Simulation summary

- Sn15Zn16RuSb16As16 (P1, no. 1): r²SCAN+rVV10 rigidity modulus 31 GPa, tensile modulus 78 GPa
- MoGd3O7 (P212121, no. 19): r²SCAN+U crystallographic density D_x 7.63 g/cm³, ΔE vs. competing phases 3 meV atom⁻¹
- Lu2ZrO5 (Pnma): r²SCAN crystallographic density D_x 8.24 g/cm³, ΔE vs. competing phases 104 meV atom⁻¹, cohesive energy (E_coh) 7.30 eV/atom
- L12 Al3Zr (Pm-3m, no. 221): r²SCAN crystallographic density D_x 4.19 g/cm³, cohesive energy (E_coh) 4.62 eV/atom, N(E_F) 0.421 per eV per atom [experimental value: Al3Zr (tetragonal, I4/mmm): density = 4.1 g/cm³]
- BiAsS3 (Pna21, no. 33): r²SCAN formation energy from the elements -0.26 eV/atom
- BiInO4 (I41md): r²SCAN formation energy from the elements -1.29 eV/atom
- MgAg2GeTe4 (I-4, no. 82), (121) surface: r²SCAN surface energy 0.36 J/m²
- FeGe3 (P-1, no. 2): r²SCAN highest magnetic moment on any atom 1.19 Bohr magnetons, magnetic polarization J 0.00 T, absolute DOS spin polarization at E_F 0.00 %, energy gain of the FM state over the most stable alternative spin configuration -32 meV per magnetic atom
- Mo2W3Ta2 (R-3m, no. 166): r²SCAN volume per atom 16.3 Å³/atom
- Hf3Se2 (I4/mmm, no. 139): r²SCAN+D4 crystallographic density D_x 10.73 g/cm³, ΔE vs. competing phases 30 meV atom⁻¹, N(E_F) 0.29 per eV per atom
- Ag4K2S3 (C2/m, no. 12): r²SCANh formation energy from the elements -0.63 eV/atom
- Co2Gd3Ge7 (Cmmm, no. 65): r²SCAN, harmonic min ω_opt(Γ) (r2SCAN, < 0 if imaginary) 43 cm-1, highest optical phonon frequency at the Gamma point calculated with r2SCAN without LO/TO splitting 302 cm-1, lowest cell-doubling phonon frequency (r2SCAN, negative if imaginary) -78 cm-1, frequency of the most unstable phonon mode from r2SCAN (negative, or 0 if all modes are stable) -78 cm-1, maximum phonon wavenumber at the r2SCAN level 307 cm-1